Calculated properties

We ran r2SCAN on r2SCAN+rVV10 geometries on reacted HCl (split into Cl (on Zn) and H (on S)) on zb-ZnS(110) with one H$_2$S per outermost Zn, 1/3 dissociated into SH + H (surface coverage 0.82 nm⁻²) (remark: the surface is metastable, as it has a lower form; other products may be lower) and found that its adsorbate-induced VL shift vs. the surface before adsorption is 0.15 eV.